scheelite-type yttrium vanadate in I4$_{1}$/a, (001) surface | band alignment in G0W0 (on r2SCAN's bands) | quasiparticle ionisation energy (IE) from G_0W_0: 8.37 eV | E$_{vac}$ − E$_{CBM}$ (G0W0, most stable face): 3.60 eV
magnesium selenite in R-3, (0001) surface | band alignment in G0W0 (on r2SCAN's bands) | quasiparticle ionisation energy (IE) from G_0W_0: 7.43 eV | E$_{vac}$ − E$_{CBM}$ (G0W0, most stable face): 0.61 eV
Tl$_{2}$Zn$_{3}$Ga$_{4}$S$_{12}$ in I-4, (001) surface | band alignment in G0W0 (on r2SCAN's bands) | quasiparticle ionisation energy (IE) from G_0W_0: 6.30 eV | E$_{vac}$ − E$_{CBM}$ (G0W0, most stable face): 3.71 eV
CdSb$_{2}$O$_{6}$ in P-31m, (10-11) surface | band alignment in G0W0 (on r2SCAN's bands) | quasiparticle ionisation energy (IE) from G_0W_0: 9.57 eV | E$_{vac}$ − E$_{CBM}$ (G0W0, most stable face): 5.47 eV
RbSb4O6I in P6/mmm, (11-20) surface | band alignment in G0W0 (on r2SCAN's bands) | quasiparticle ionisation energy (IE) from G_0W_0: 6.21 eV | E$_{vac}$ − E$_{CBM}$ (G_0W_0): 2.05 eV
Tl(AsF6)F2 in P1, (001) surface | band alignment in G0W0 (on r2SCAN's bands) | quasiparticle ionisation energy (IE) from G_0W_0: 13.37 eV | E$_{vac}$ − E$_{CBM}$ (G0W0, most stable face): 7.67 eV
SrCrO4 in I41/amd, (100) surface | band alignment in G0W0 (on r2SCAN's bands) | quasiparticle ionisation energy (IE) from G_0W_0: 8.69 eV | E$_{vac}$ − E$_{CBM}$ (G0W0, most stable face): 3.71 eV
thorium nitride iodide in P4/nmm, (001) surface | band alignment in G0W0 (on r2SCAN's bands) | quasiparticle ionisation energy (IE) from G_0W_0: 6.75 eV | E$_{vac}$ − E$_{CBM}$ (G_0W_0): 2.46 eV
TaIrGe in F-43m, (110) surface | band alignment in G0W0 (on r2SCAN's bands) | quasiparticle ionisation energy (IE) from G_0W_0: 5.29 eV | E$_{vac}$ − E$_{CBM}$ (G0W0, most stable face): 3.97 eV